With r²SCAN+rVV10, we obtain for Eu$_{3}$GaP$_{3}$ (Cmce, orthorhombic) a formation energy from the elements of -1.24 eV/atom. With r2SCAN, we obtain for Ba$_{5}$Eu$_{8}$Zn$_{4}$O$_{21}$ (I4/m, tetragonal) a formation energy from the elements of -2.76 eV/atom. With r²SCAN+U, we obtain for CsSn$_{2}$VF$_{8}$ (P$\bar{1}$, triclinic) a formation energy from the elements of -2.77 eV/atom. Calculations on Rb$_{2}$Cd$_{3}$Br$_{8}$ (C2/m, monoclinic) with r²SCAN+rVV10 yield a formation energy from the elements of -1.32 eV/atom. Calculations on AcMnPtO$_{6}$ (P312, trigonal) with r2SCAN yield a formation energy from the elements of -1.96 eV/atom. Calculations on Ti$_{2}$Fe$_{2}$IrPtGa$_{2}$ (P$\bar{4}$m2, tetragonal) with r2SCAN yield a formation energy from the elements of -0.61 eV/atom. With r²SCAN+rVV10, we obtain for Li2ZnAt4 (I-42m) a formation energy from the elements of -0.84 eV/atom. With r2SCAN, we obtain for Pt$_{6}$BBi$_{2}$ (C2/m, monoclinic) a formation energy from the elements of -0.10 eV/atom. With r²SCAN+rVV10, we obtain for Au2Se (Pn-3m) a formation energy from the elements of 0.11 eV/atom. Calculations on SrU(BO3)2 (R-3) with r²SCAN+U yield a formation energy from the elements of -3.17 eV/atom. Calculations on CaPt$_{5}$ (P6/mmm, hexagonal) with r2SCAN yield a formation energy from the elements of -0.59 eV/atom. With r2SCAN, we obtain for HfZrRh$_{2}$Bi$_{2}$ (Pm, monoclinic) a formation energy from the elements of -0.79 eV/atom. With r²SCAN+rVV10, we obtain for BiSn$_{5}$Se$_{6}$ (C2/m, monoclinic) a formation energy from the elements of -0.38 eV/atom. Calculations on Na$_{5}$Li$_{3}$Cl$_{8}$ (R$\bar{3}$m, rhombohedral) with r2SCAN yield a formation energy from the elements of -2.07 eV/atom. With r²SCAN+U, we obtain for Rb$_{2}$CoV$_{2}$O$_{7}$ (P$\bar{4}$2$_{1}$m, tetragonal) a formation energy from the elements of -2.26 eV/atom. With r²SCAN+rVV10, we obtain for Ag$_{3}$CuCl$_{8}$ (C2/m, monoclinic) a formation energy from the elements of -0.62 eV/atom.